Simulation summary

cubic MgHfAgAu (No. 216); r2SCAN meta-GGA; unscreened plasma energy of free electrons 4.84 eV; lowest plasmon 12.17 eV; plasmonic quality −ε1/ε2 at 633 nm 0.42; sunlight absorbed by an opaque piece 42 %; daylight through a 10 nm film 41 %; mean interband ε2 from 800 to 2500 nm 35
Ca5SnBr12 (C2/m); HSE06 hybrid DFT; calculated band gap with spin-orbit coupling 4.08 eV